DFT results

* HfF4 adsorbed on the hydroxylated (0001) surface of α-Al2O3, with 15.3 bridging OH groups per nm², adsorbed without dissociation, 0.73/nm²: ωB97M-V//r2SCAN+rVV10 (remark: not checked against measurements) adsorption energy (negative if bound) -2.46 eV
* SiO adsorbed on the O-precovered (14.5 nm⁻²), Si-terminated (112) surface of tetragonal MoSi2, surface cell area 1.24 nm²: RPBE//rev-vdW-DF2 (remark: the same calculation in rev-vdW-DF2 missed its lab check on clean surfaces; the surface itself rearranges; the layer rearranges into a higher form than its reference, and a lower one may exist; the layer has a lower arrangement that the search missed; may include a further rebuilding of the surface) adsorption energy (negative if bound) -0.59 eV, change in adsorption energy from the clean surface (positive if weaker) 1.39 eV